Calculated properties

Crystal	Symmetry	Case	Method	Remark	First bright exciton energy EX [eV]
barium vanadium oxide (Ba3V2O8)	R-3m, no. 166	-	HSE06+BSE	doubtful: the result may have an error that comes from the set-up or the analysis	4.024
zinc oxide (ZnO2)	Pa-3, no. 205	+1% equibiaxial strain in (110)	G0W0+BSE	doubtful: the k-points may have missed a band edge, or a crossing of bands	4.505